Computed values

A Nb dopant on a Hf site (NbHf) in tetragonal HfZr$_2$Ru$_3$ in #123 (1/4 substitution) was studied in r2SCAN-L, where its average DOS within approximately ±0.4 eV of the Fermi level equals 0.435 states/eV per atom. rhombohedral Ge$_2$Si$_5$C$_5$Sn$_2$ in #160 was studied in BEEF-vdW, where its average DOS within approximately ±0.4 eV of the Fermi level equals 0.132 states/eV per atom. monoclinic TaW$_4$Mo in #11 was studied in MS-PBEl, where its average DOS within approximately ±0.4 eV of the Fermi level equals 0.418 states/eV per atom. Within r2SCAN+SOC, a Zr dopant on a Sc site (ZrSc) in tetragonal ScPt$_2$Si$_2$ in #129 (1/8 substitution) is found to have an average DOS within approximately ±0.4 eV of the Fermi level of 0.402 states/eV per atom. tetragonal Mg$_4$In$_2$N in #141 was studied in WC, where its average DOS within approximately ±0.4 eV of the Fermi level equals 0.174 states/eV per atom. tetragonal Nb$_2$VW in #123 was studied in PBEsol (remark: not the ground state; doubtful), where its average DOS within approximately ±0.4 eV of the Fermi level equals 1.200 states/eV per atom. Within HSE06, tetragonal LiTiPtAl in #129 is found to have an average DOS within approximately ±0.4 eV of the Fermi level of 0.348 states/eV per atom. ZrNb2N3 in R32 was studied in MS-B86bl, where its average DOS within approximately ±0.4 eV of the Fermi level equals 0.329 states/eV per atom. Within rev-vdW-DF2, monoclinic HfTa$_3$N$_6$ in #11 is found to have an average DOS within approximately ±0.4 eV of the Fermi level of 0.222 states/eV per atom. Within PBEsol, a neutral Se monovacancy (v$_{\mathrm{Se}}$) (next to 1 Ga and 3 Mn) in rhombohedral Mn$_3$GaVSe$_8$ in #160 (26-site supercell) (remark: doubtful) is found to have an average DOS within approximately ±0.4 eV of the Fermi level of 0.540 states/eV per atom, a spin polarisation in the vicinity of the Fermi level of -17.31 %, a M$_{tot}$ per cell of 13.98 μB and a maximum local spin moment of 2.773 μB. Within LDA, CoPt4Ni3Si8 in Pm is found to have an average DOS within approximately ±0.4 eV of the Fermi level of 0.265 states/eV per atom. Within mBEEF, an Ir dopant on a Rh site (IrRh) in tetragonal RhPt$_3$ in #139 (1/8 substitution) is found to have an average DOS within approximately ±0.4 eV of the Fermi level of 1.508 states/eV per atom.